Computed values

| Crystal | System | Theory | Remark | Greatest force pulling the departing fragment back [eV/Å] | Rise of the departing fragment at the greatest force [Å] |
|---|---|---|---|---|---|
| amorphous HfO2 with 6.7 OH per nm², then modified (added HF: 1.7 per nm²) | recoil ejection of HfF(OH) from the surface, outward normal recoil of the entire HfF(OH) group, E = 10.69 eV (4 Hf-O bonds to the substrate, Hf depth 2.06 Å from the topmost atom), 1.19 nm² lateral cell, 0 K, 1 trajectory, ejected fragment = kicked atoms + ligands carried along − any that split off | r2SCAN molecular dynamics | may be off, as the trajectory didn't conserve energy well; a learned potential made the glass | 7.21 | 1.09 |